First-principles data

ZnCo14Fe (Amm2) by r2SCAN => local magnetic moment on Fe 2.95 μ_B, local magnetic moment on Zn -0.06 μ_B
SnNbCl6 (C2/m) by r2SCAN+rVV10 => local magnetic moment on Nb 0.64 μ_B
U3Li3S8 (R-3m) by r2SCAN => local magnetic moment on U 1.69 μ_B
GaNbTi3 (P21/m) by r2SCAN => local magnetic moment on Nb -0.41 μ_B
Pu2NiCsSe4 (Cmcm) by r2SCAN+rVV10 => local magnetic moment on Ni -0.93 μ_B, local magnetic moment on Pu 4.82 μ_B
C12H14CuN4O4 (P21) by r2SCAN+rVV10 => local magnetic moment on Cu 0.65 μ_B
PtNi12Fe3 (P4/mmm) by r2SCAN => local magnetic moment on Pt 0.25 μ_B
IrCo4Nb (F-43m) by r2SCAN => local magnetic moment on Nb -0.33 μ_B, local magnetic moment on Co 1.96 μ_B, local magnetic moment on Ir 0.53 μ_B
MnMg7 (P-6m2) by r2SCAN => local magnetic moment on Mn 4.31 μ_B
Ir2MnW (P4/mmm) by r2SCAN => local magnetic moment on W -0.60 μ_B, local magnetic moment on Mn 2.73 μ_B, local magnetic moment on Ir -0.17 μ_B
NpRu2 (Fd-3m) by r2SCAN => local magnetic moment on Np 3.54 μ_B, local magnetic moment on Ru -0.81 μ_B
CrCuNaTe3 (P21/m) by r2SCAN+rVV10 => local magnetic moment on Cu -0.03 μ_B, local magnetic moment on Cr 3.07 μ_B
ZrCr2Na3Te6 (C2/m) by r2SCAN+rVV10 => local magnetic moment on Cr 3.49 μ_B, local magnetic moment on Zr 0.16 μ_B
NbVO4 (I41md) by r2SCAN+U => local magnetic moment on Nb 0.04 μ_B, local magnetic moment on V 1.52 μ_B
BiAg2TeO6 (R-3) by r2SCAN => local magnetic moment on Ag 0.08 μ_B, local magnetic moment on Bi 0.04 μ_B, local magnetic moment on O 0.08 μ_B
Au2Sr3Ba2 (C2/m) by r2SCAN => local magnetic moment on Ba 0.04 μ_B